crystal & space group & case & functional & result \\
\hline
(0001)-oriented LaScNi$_{2}$Ga$_{2}$ surface & #164 & terminated by La over NiGa and, on the other side, terminated by NiGa over Sc & r²SCAN & mean surface energy 1.22 J/m²; mean tensile surface stress averaged over directions 0.7 N/m \\
(010)-oriented KCuAlF$_{6}$ surface & #62 & terminated by a half-occupied layer of F over a half-occupied layer of AlF$_{2}$, a half-occupied layer of F and KCuF$_{2}$, from the bulk band edges & HSE & electron affinity 5.0 eV \\
SnO(SO$_{4}$) & #15 & (010) face, terminated by 2 O over S, 2 O, O and 2 Sn & r²SCAN & filled surface states above valence top 1.84 eV; empty surface states below conduction bottom 0.14 eV; tensile surface stress averaged over directions 0.5 N/m \\
(210)-oriented La$_{2}$TiO$_{5}$ surface & #62 & terminated by O over 2 O, from the bulk band edges & HSE & electron affinity 1.6 eV \\